Task: estimate the DFT-r2SCAN result for the perfect screw dislocation in InP in F-43m (Burgers vector 1/2⟨110⟩, line along ⟨110⟩, core structure: shuffle set, in the middle of a six-membered ring, dipole array with cores 20 Å apart) (remark: not checked against measurements).
Answer: core energy (core radius b) 0.371 eV/Å, line energy (core and elastic parts) 0.677 eV/Å, prelogarithmic elastic factor 0.277 eV/Å and excess volume per unit length 0.3 Å³/Å